Computed values

Compound	Space group	Theory	Largest single-site spin moment (m_max) [μ_B]
rhombohedral In₃TiO₆	R3	HSE03	0.428
Y4Co3Ga16	P4/mmm	DFT-PBE	0.000
orthorhombic Ti₂VHfO₈	Cmm2	DFT-PBEsol	0.883
Mn4SeTe3	P4mm	rev-vdW-DF2	3.568